Simulation summary

BMgO₄V [Cmcm] / r2SCAN+U / bulk modulus 211 GPa